Computed values

At the PET-OMat-S (machine-learned potential) level, Ir4Pt2Al3Co3 (I4/mmm, tetragonal) shows a mean atomic volume of 13.5 Å^3/atom.
At the DFT-PBEsol level, YCu3P2 (C2/m, monoclinic) shows a mean atomic volume of 14.4 Å^3/atom.
According to DFT-r2SCAN, Mo2P3 (C2/m, monoclinic) has a mean atomic volume of 15.5 Å^3/atom.
According to PET-OMat-S (machine-learned potential), Rb2PtTe2 (Immm, orthorhombic) has a mean atomic volume of 36.4 Å^3/atom.
According to MACE-MPA-0 (machine-learned potential), Pt8Zn4SiGe3 (Cm, monoclinic) has a mean atomic volume of 16.6 Å^3/atom.
At the DFT-r2SCAN level, Y3AuZn2 (P-3m1, trigonal) shows a mean atomic volume of 22.8 Å^3/atom.
According to PET-OMat-S (machine-learned potential), GdScGe (I4/mmm, tetragonal) has a mean atomic volume of 23.8 Å^3/atom.
According to MACE-MPA-0 (machine-learned potential), Ti3Ru2Sn3 (P-62m, hexagonal) has a mean atomic volume of 17.7 Å^3/atom.
At the PET-OMAD-S (machine-learned potential) level, Zr4SeS7 (R3m, rhombohedral) shows a mean atomic volume of 22.8 Å^3/atom.
At the DFT-r2SCAN level, Cr2Co5Ir (I4/mmm, tetragonal) shows a mean atomic volume of 11.8 Å^3/atom.
At the DFT-PBEsol level, Ba3Sr3ZrO8 (C2/m, monoclinic) shows a mean atomic volume of 18.8 Å^3/atom.
At the DFT-r2SCAN level, LaNiAu2 (Cmcm) shows a mean atomic volume of 19.7 Å^3/atom.